Calculated properties

crystal  space group  theory  volume per atom [Å³ per atom]
V₂P₃O₁₁  P1̄, #2  r2SCAN+U  12
C₁₃H₉Cu₂IN₄  P2₁/m, #11  r2SCAN+rVV10  11
V₂TiMnO₆  P1, #1  r2SCAN+U  10
PbCoS₂O₈  C2/m, #12  r2SCAN+U  13